{"compound": "O vacancy near the interface of a SiO2 layer on top of Si3N4", "system": "at a depth of 5.2 Å in amorphous SiO2 from interface 2, 2-fold coordinated by Si", "method": "r²SCAN", "remark": "one site in one model; not converged with the cell's size; the same calculation in HSE06 missed its lab check", "effective correlation energy U (charge +1) [eV]": -1.21}
{"compound": "H_i near the interface of nitrided SiO2 with polar-face 4H-SiC", "system": "in amorphous SiO2, 1.9 Å from interface 1 (nitrided SiO2 on Si-face 4H-SiC(0001)), bonded to 1 N for q = +1 and 1 Si for q = -1", "method": "HISS", "remark": "one site in one model; the same calculation in HSE06 missed its lab check", "effective correlation energy U (charge 0) [eV]": -3.25}
{"compound": "single nitrogen vacancy near the interface of fully strained Al0.25Ga0.75N on (0001)-oriented GaN", "system": "6.2 Å inside GaN from its N-polar (000-1) interface with Al0.25Ga0.75N (interface 2), bonded to 4 Ga", "method": "TASK", "remark": "one site in one model; the same calculation in HSE06 missed its lab check", "effective correlation energy U (charge +2) [eV]": -0.18, "effective correlation energy U (charge +1) [eV]": 2.81, "effective correlation energy U (charge 0) [eV]": 0.03}
{"compound": "a-InGaZnO (In:Ga:Zn = 5:1:6) with one O atom replaced by N", "system": "O site, d(O–In) = 1.99, 2.19, 2.20, 2.24 Å in the pristine structure", "method": "HISS", "remark": "a learned potential made the glass; not checked against measurements, and a related check on crystals missed; a single hole may be bound too weakly; one site in one model", "effective correlation energy U [eV]": -0.89}
{"compound": "interstitial H near the interface of SiO2 on the polar faces of GaN", "system": "N-face (000-1) GaN/SiO2 interface 2, 4.8 Å on the GaN side, bonded to 1 N in charge state +1, to 3 Ga in charge state -1", "method": "TASK", "remark": "one site in one model; the same calculation in HSE06 missed its lab check", "effective correlation energy U (charge 0) [eV]": -2.26}
{"compound": "N on O's site in amorphous InGaZnO4 of low density (5.24 g/cm³)", "system": "at an O site originally bonded to Ga at 1.82 Å, Ga at 1.89 Å, Zn at 2.03 Å", "method": "HSE06", "remark": "a learned potential made the glass; not checked against measurements, and a related check on crystals missed; a single hole may be bound too weakly; one site in one model", "effective correlation energy U [eV]": 0.66}
{"compound": "oxygen vacancy near the a-Al2O3/a-In3GaZn2O8 interface", "system": "1.4 Å deep in the a-In3GaZn2O8 layer measured from interface 2, bonded to 1 Ga, 2 In and 1 Zn", "method": "TASK", "remark": "one site in one model; not converged with the cell's size; a lower structure may be missing; the same calculation in HSE06 missed its lab check", "effective correlation energy U (charge +1) [eV]": -0.59}
{"compound": "O interstitial in 2:1:2 (In:Ga:Zn) amorphous In-Ga-Zn oxide", "system": "site of a peroxide dumbbell at defect charge 0, one O lying 1.95 Å from Zn and 2.14 Å from In, its partner 2.17 and 2.34 Å from two In atoms", "method": "r²SCAN", "remark": "a learned potential made the glass; not checked against measurements, and a related check on crystals missed; a single hole may be bound too weakly; one site in one model", "effective correlation energy U [eV]": -0.55}
{"compound": "N on O's site in amorphous In-Ga oxide (In:Ga = 1:5)", "system": "at an O site originally bonded to Ga at 1.85 Å, Ga at 1.90 Å, Ga at 1.91 Å", "method": "r²SCAN", "remark": "a learned potential made the glass; not checked against measurements, and a related check on crystals missed; a single hole may be bound too weakly; one site in one model", "effective correlation energy U [eV]": -0.18}
{"compound": "self-trapped holes (a peroxide at charge +2) in amorphous In-Ga oxide (In:Ga = 1:2)", "system": "on atoms within a few Å of an O site at the top of the valence band, originally bonded to Ga at 1.95 Å, In at 2.14 Å, In at 2.23 Å", "method": "HISS", "remark": "a learned potential made the glass; not checked against measurements, and a related check on crystals missed; a single hole may be bound too weakly; one site in one model", "effective correlation energy U [eV]": -0.56}
{"compound": "Si dangling bond (three O back bonds) near the SiO2/Si(001) interface (model 2)", "system": "within non-crystalline SiO2, 2.6 Å from interface no. 1", "method": "r²SCAN", "remark": "one site in one model; its depth differs with its charge; the same calculation in HSE06 missed its lab check", "effective correlation energy U (charge 0) [eV]": 1.59}
{"compound": "intact O2 molecule in the interstitial space of amorphous In–Ga–Zn oxide (In/Ga/Zn = 4/2/3)", "system": "averaged over void-adjacent sites", "method": "HISS", "remark": "a learned potential made the glass; not checked against measurements, and a related check on crystals missed", "effective correlation energy U [eV]": 0.67}